Calculations on the reaction Al(CH3)3(g) → Al(CH3)2* + CH3* (dissociative adsorption; Al(CH3)2 goes to the As atom and CH3 to the Al atom) at two bonded surface atoms (bare Al and bare As) on bare AlAs(110) surface (surface cell area 1.36 nm²) with r²SCAN+rVV10 yield an Al-As internuclear distance across the new bond in the optimized product structure of 2.43 angstrom and a C-Al internuclear distance across the new bond in the optimized product structure of 1.96 angstrom.